Calculated properties

| Compound | Case | Method | Remark | Lowest segregation energy relative to the same kind of site in bulk TiSi$_{2}$ (negative if bound) [eV] |
|---|---|---|---|---|
| Mo substitutionals on Si sites at the (011) TB in C54 TiSi$_{2}$ | coverage of 0.88 solute atoms per nm², with c the longest axis and a the shortest | RPBE | not checked against measurements | -0.37 |